Computed values

crystal	symmetry	case	lab value	functional	result
ZnAgHf	P-6m2	-	-	LDA	electronic density of states near the Fermi level (within about 0.2 eV) 0.496 states/eV per atom; average vF 5.180 10⁵ m/s
AgCuV₃	Cmcm	-	-	rev-vdW-DF2	calculated band gap 0.00 eV
GaAuYMg	F-43m	-	-	PBEsol	longitudinal wave velocity of the polycrystalline aggregate 3.892 km s⁻¹; polycrystalline transverse sound velocity 1.919 km s⁻¹; θD from elastic constants 236.9 K
ZnAuAl₂Ba	I4mm	-	-	r²SCAN	electronic density of states near the Fermi level (within about 0.2 eV) 0.479 states/eV per atom; isotropically averaged Drude plasma energy 5.029 eV; ħω_p,ab 5.391 eV; unscreened plasma frequency along c 4.213 eV; product of resistivity and electron mean free path, averaged over directions 13.79 10⁻¹⁶ Ω m²; resistivity–mean free path product in the basal plane 11.58 10⁻¹⁶ Ω m²
Ni3Sn-type InTi₃	-	-	-	mBEEF	electronic density of states near the Fermi level (within about 0.2 eV) 0.906 states/eV per atom
Zn₃Rh₃Ir₃VTa₂	Imm2	-	-	LDA	electronic density of states near the Fermi level (within about 0.4 eV) 0.469 states/eV per atom
AgSc₂Mg	Fm-3m	-	-	PET-OMat-S (machine-learned potential)	ΔEf -0.13 eV/atom
Al₄CO₄	Cmc2₁	biaxial ε∥ = -0.5%, (001) plane	unstrained Al4CO4 (orthorhombic): refractive index = 2.01 (at 589 nm, greatest principal value)	r²SCAN	lowest zone-center optical phonon frequency (negative if imaginary) 157.6 cm-1; orientationally averaged electronic relative permittivity εr,∞ 3.140; n_avg (long-wavelength limit, mean over directions) 1.772
BaTiAs2O8	P-3	-	-	DD-r2SCANH+SOC	calculated band gap 6.08 eV
ordered Hf₀.₇₅Ti₀.₂₅Sn₂	P422	-	-	PBEsol	electronic density of states near the Fermi level (within about 0.4 eV) 0.710 states/eV per atom; maximum phonon frequency at Γ (simulation cell) 245.2 cm-1
InAsO₂	R-3m	-	-	LDA	electronic density of states near the Fermi level (within about 0.2 eV) 0.149 states/eV per atom
Al₄InAsSb₄	R3m	under uniaxial strain of -0.75% in the [11-20] direction	-	PBEsol	lowest zone-center optical phonon frequency (negative if imaginary) 29.25 cm-1